Simulation summary

Mg₄ZnSTe₄ (P1) was studied in r2SCAN+rVV10, where its formation energy equals -1.02 eV per atom.
Within hybrid DFT (HSE06), the (112̄0) CsRb₃Au₄ surface (R3̄m) (11.5 Å film) is found to have a mean distance to the nearest neighbour of 3.590 Å, a distance between the film's outermost nuclei of 9.348 Å and a shortest distance between two atoms of 3.544 Å.
Within DFT-PBEsol, Ta3NbIr5 (Imm2) is found to have a formation energy of -0.55 eV per atom.
A (001) film of Al (about 12 Å thick, with Nb for the outermost Al) was studied in DFT (r2SCAN), where its work function equals 5.02 eV.
the (010) ScGaN₂ surface (Cm) (5.1 Å film) was studied in HISS, where its computed smallest direct gap equals 3.057 eV.
Within hybrid DFT (HSE06), Ti₄GeSi (P4/mcc) is found to have a density of states within about 0.4 eV of the Fermi level of 0.381 states/eV per atom.
Within r2SCAN+D3(BJ), the (112̄0) BeZn₂Se₂Te surface (P3m1) (9.9 Å film) is found to have an ionization energy of 5.80 eV.
A neutral Co vacancy (V_{Co}) in CoAl₂ (P4/mmm) (24-atom cell, Al-rich) was studied in MACE-MPA-0 (machine-learned potential), where its formation energy equals 0.53 eV.
Within DFT (r2SCAN), a Ba dopant on a Hf site (Ba_{Hf}) in hafnon (HfSiO₄) (1 in 8) is found to have a net spin moment of the cell of 2 μB and a largest spin moment on one atom of 0.182 μB.
Within hybrid DFT (HSE06), neutral interstitial F (Fᵢ) in Mg₂HgZnS₄ (P3m1) (32-atom cell) is found to have a computed widest gap near the Fermi level of 2.337 eV and a computed gap between filled and empty levels of 0.000 eV.
A neutral Sr vacancy (V_{Sr}) in SrTe₂ (I4/mcm) (48-atom cell, Te-rich) was studied in r2SCAN+D4, where its formation energy equals 0.83 eV.
A Fe dopant on an In site (Fe_{In}) in CuAu-ordered CuInS₂ (1 in 8) was studied in r2SCAN+rVV10, where its computed widest gap near the Fermi level equals 0.271 eV and its computed gap between filled and empty levels equals 0.271 eV. In the lab, undoped CuInS2 (chalcopyrite, I-42d) shows a band gap of 1.5 eV (298 K).
Ti4CrGe3 (I4/mcm) was studied in PET-OMat-S (machine-learned potential), where its formation energy equals -0.60 eV per atom.
A Cu dopant on a Cd site (Cu_{Cd}) (site 3 of 3) in Cd₃Hg₂Se₅ (R3m) (8.33% Cu) was studied in DFT (r2SCAN) (remark: doubtful), where its net spin moment of the cell equals 0.487 μB and its largest spin moment on one atom equals 0.153 μB.
Within r2SCAN+D3(BJ)-ATM, BaGaSbF (P4/nmm) is found to have a density of states within about 0.4 eV of the Fermi level of 0.172 states/eV per atom.
Within DFT (r2SCAN), a Ta dopant on an Ag site (Ta_{Ag}) in AgInTe₂ (I4̄2d) (25% Ta) is found to have a lattice constant a of 6.568 Å, a lattice constant c of 13.05 Å, a mean distance from the doped site to its 4 nearest neighbours of 2.647 Å and a change in volume per atom of 3.283 %.
Within hybrid DFT (HSE06), a Se dopant on an As site (Se_{As}) (site 3 of 3) in GaAl₅As₄Sb₂ (P2) (12.5% Se) is found to have a computed widest gap near the Fermi level of 1.271 eV and a computed gap between filled and empty levels of 0.000 eV.
A neutral Ta vacancy (V_{Ta}) in Ta₃Ru (Pm3̄n) (32-atom cell, Ta-rich) was studied in r2SCAN+SOC (remark: doubtful: it includes the strain energy of another functional's geometry), where its formation energy equals 3.79 eV.
the (100) WMo₂Al₈ surface (C2/m) (4.5 Å film) was studied in DFT-PBEsol, where its density of states within about 0.2 eV of the Fermi level equals 0.566 states/eV per atom.
BaSrNiO₄ (Cmcm) was studied in DFT-PBEsol, where its mean distance from Sr to its 9 nearest neighbours equals 2.652 Å.
Within PBEsol+DMFT, MgMnBi₂S₄Cl₂ (C2/m) (remark: not the ground state) is found to have a largest lasting moment of a d shell in the paramagnet of 4.802 μB and a largest instantaneous moment of a d shell of 4.823 μB.
The (001) surface of BaRh4Sn6 (I-42m) (9.6 Å film) was studied in r2SCAN+SOC, where its computed band gap equals 0.00 eV.
the (101) Co₂Pt₃Cu surface (P4/mmm) (5.2 Å film) was studied in HSE12, where its density of states within about 0.2 eV of the Fermi level equals 0.335 states/eV per atom, its spin polarisation near the Fermi level equals -0.57 % and its largest spin moment on one atom equals 2.523 μB.
Within optPBE-vdW, a Zn dopant on a Mg site (Zn_{Mg}) in MgLaNi₂P₂ (P3̄m1) (1 in 4) is found to have a density of states within about 0.4 eV of the Fermi level of 0.468 states/eV per atom.